compound, case, theory, remark, "H dissociation energy to interstitial H 5.8 Å into a-InGaZnO₄, E_F at the VBM of a-InGaZnO₄ [eV]", "H dissociation energy to interstitial H 5.8 Å into a-InGaZnO₄, E_F at mid-gap of a-InGaZnO₄ [eV]", "energy to release H to an interstitial site 5.8 Å into amorphous InGaZnO₄, Fermi level at the CBM of amorphous InGaZnO₄ [eV]"
substitutional hafnium (Hf_Ga) with additional hydrogen near the a-HfO₂/a-InGaZnO₄ heterointerface, 2.9 Å into the amorphous InGaZnO4 from interface 1, r²SCAN, one site in one model; not checked against measurements, -0.51, -0.51, -0.51